monoclinic zirconia (space group P21/c), chlorine–carbon defect pair (Cl_O–C_O), charge 0, spin 1/2, on the O site with 4 Zr at a mean 2.21 Å and the O site with 3 Zr at a mean 2.09 Å, about C1 symmetry, nucleus: Zr with 5 O at 2.06 to 2.26 Å, 1 C at 2.31 Å and 1 Cl at 2.43 Å, 2.31 Å from the atom with the most spin
functional: DD-PBE0 on HSE06 geometries
remark: this charge is never the stable one; the isotropic part is numerically unsure by about 3 MHz; the isotropic part lacks core polarization
a_iso(⁹¹Zr): -11.4 MHz